DFT results

r2SCAN meta-GGA run on low-density non-crystalline InGaZnO4 (mass density 5.24 g/cm³), In atom (neighbours O at 2.10, 2.14, 2.15 and 2.24 Å; nearest metal Zn at 3.09 Å; 2.32 Å from the defect) with the most spin in its sphere at an O vacancy (charge +1; the missing O was bonded to 1 In, 1 Ga and 1 Zn; nearest metals In at 2.3 Å, Zn at 2.6 Å, Zn at 2.8 Å, Ga at 2.9 Å and In at 3.1 Å) (remark: a learned potential made the glass; it may ionize in a larger cell; this form is never the stable one in HSE06) finished: net s spin on the atom (in its PAW sphere) = 0.166 electrons, net p spin on the atom (in its PAW sphere) = 0.066 electrons, net d spin on the atom (in its PAW sphere) = 0.001 electrons
RPBE//rev-vdW-DF2 run on H2O(a) → OH(a) + H(a) on the Ir(111) facet finished: activation barrier from the adsorbed reactant = 0.87 eV, energy of the transition state relative to the gas-phase reactant = 0.79 eV
r2SCAN+rVV10 run on clean C54-TiSi2(001), C atom (in C6H7; bonded to 3 H and C) of reacted Pt(MeCp)Me3 (split into C3H9Pt (on Si and Ti) and C6H7 (on Ti)), adsorption density 0.64 nm⁻² (remark: the thin slab distorts; the surface is metastable, as it has a lower form; other products may be lower) finished: bond length C-H = 1.09 Å, bond length C-C = 1.49 Å, height above the adsorbate-free surface's top heavy atom = 3.1 Å
RPBE//rev-vdW-DF2 run on dissociation of adsorbed HCN into CH* and N* on Si-terminated Mo3Si(110) finished: activation barrier from the adsorbed reactant = 0.92 eV, energy of the transition state relative to the gas-phase reactant = 0.25 eV
HISS run on 4H-SiC, Mg replacing Si, at the k site of Si, total magnetic moment 2 μ_B for q = 0 and 1 μ_B for q = -1 (remark: such barriers missed their lab check, and real ones can be far lower) finished: Marcus capture barrier (hole capture at charge -1) = 0.13 eV
rev-vdW-DF2 run on cubic Sc2O3 (remark: not checked against measurements) finished: harmonic free energy of formation at 200 °C (from solid Sc and O2 gas at 1 bar) = -3.447 eV/atom, harmonic free energy of formation at 300 °C (from solid Sc and O2 gas at 1 bar) = -3.388 eV/atom, harmonic free energy of formation at 400 °C (from solid Sc and O2 gas at 1 bar) = -3.330 eV/atom
rev-vdW-DF2 run on SiHBr2/HfSi(210) (Si termination, lattice parameters b < c < a) (remark: this method missed its lab check; some starts fell apart, so it may be short-lived) finished: formation energy (against HBr(g), SiH4(g) and H2(g)) = -3.48 eV
RPBE//rev-vdW-DF2 run on loss of one Br atom from adsorbed CH3Br to the N/Ti-terminated TiN(100) surface, leaving CH3* and Br* finished: energy of the transition state relative to the gas-phase reactant = 0.48 eV
ωB97M(2) with measured sublimation enthalpies and rev-vdW-DF2's formation energy of the solid run on the reaction Mo(N(CH3)2)4(g) + 4 SiH3Cl(g) → MoSi2(s) + 4 CH3NCH2(g) + 2 SiCl2(g) + 8 H2(g) (remark: the same calculation in ωB97M-V missed its lab check) finished: reaction enthalpy at 298 K = 3.44 eV
HSE06 hybrid DFT run on F occupying the oxygen site in amorphous 2:3:1 In-Ga-Zn oxide, mean over 3 sites with 2 In around the defect's anion, Fermi level at the conduction band minimum, against ½F2 and ½O2 (remark: a learned potential made the glass; not checked against measurements; some of its traps are shallow in r2SCAN, and may ionise in a larger cell) finished: formation energy (charge -1) = 0.21 eV
PBEsol ΔSCF on r2SCAN+rVV10 geometries run on clean NiSi(010) surface (indexed in Pnma with b as the shortest axis), Br atom (in Br3Si; bonded to Si; one of 2 alike) of reacted SiBr4 (split into Br3Si (on Ni and Si) and Br (on Si)), adsorption density 0.89 nm⁻² (remark: its lab check passed, but had no case like this; the thin slab distorts; the surface is metastable, as it has a lower form; other products may be lower) finished: core-level Br 3d5/2 binding energy (from the Fermi level, calibrated to one measured line) = 69.64 eV
r2SCAN-D4/SMD//B3LYP-D4 run on the aqueous cleavage of the Si-O bond of Si(OH)3-OSiH3 (a cluster model of SiO2) by H3PO4 with H3O⁺, 3 further explicit waters, etchant at 1 mol/L, its parts already together, associative path (remark: this method missed its lab check; a lower path may exist) finished: Gibbs energy barrier at 25 °C (largest rise from the reactants or any minimum reached first) = 62.8 kJ/mol, log10 of the Eyring rate per bond in s⁻¹ (25 °C, 1 mol/L of preassociated etchant) = 1.8
transition-state theory on optB88-vdW//r2SCAN+rVV10 run on clean (110) surface of tungsten, reaction HfCl4 → HfCl3* + Cl* at a full inhibitor layer of butylamine (bound by BuNH2 → C4H10N* + ½ H2; 6.1 per nm²), less one molecule per cell,, 1.48 nm² periodic slab, gas held at 10 Pa (remark: not checked against measurements; from a constrained structure, not a true saddle; the inhibitors move aside, over an unknown barrier; the top may be a constrained point on the way into the layer; with estimated vibrations) finished: log10 of the rate constant of the reaction from the adsorbed state in s⁻¹ (250 °C) = -8.9
scalar-relativistic ωB97M-V run on an isolated pair of neutral Zr and Sb atoms, lowest electronic state found, spin-unrestricted (remark: unlike r2SCAN's) finished: net number of unpaired spins (0.35 Å apart) = 1, net number of unpaired spins (1.8 Å apart) = 1
rev-vdW-DF2//r2SCAN+rVV10 run on bulk Cu [Fm-3m], etch reaction Cu(s) + 2 HCl(g) + pyridine(g) → CuCl2(py)(g) + H2(g) (py = pyridine) (remark: only r2SCAN+rVV10 has a lab check's verdict) finished: overall reaction energy per atom removed = 0.15 eV
HSE06 on r2SCAN geometries run on amorphous InZnO_x (In/Zn = 1/3), In atom (bonded to 4 O and 1 H; to 5 O without the defect; 2.09 Å from the defect) at interstitial H (charge -1; as H on metal; nearest metals In at 2.0 Å, In at 2.1 Å, Zn at 2.4 Å, Zn at 2.6 Å and Zn at 2.7 Å) (remark: such values missed their lab check, which had only other elements; a learned potential made the glass; usually not the lowest form at this charge; the sign means little, as η is near 1) finished: quadrupole coupling C_Q of ¹¹⁵In = -257 MHz